Simulation summary

RPBE//r2SCAN+rVV10 gives the reaction O-Ni(acac)* + H2 → O-NiH* + Hacac (co-reactant's ligand exchange; following O-H* + Ni(acac)2 → O-Ni(acac)* + Hacac; the grafted Ni is bonded to one O and one OH of the surface) on alpha-cristobalite SiO2 (101) surface, single silanol coverage 4.9 /nm² (1.63 nm² surface cell) (remark: r2SCAN+rVV10 missed its lab check on barriers) a transition-state energy relative to the adsorbed state of 1.36 eV, a transition-state energy relative to the separated reactants of 1.47 eV, a reverse barrier height with respect to the products in their adsorbed state of 0.28 eV and an energetic span of the reaction path, desorption included (largest rise from any state to a later one) of 1.47 eV.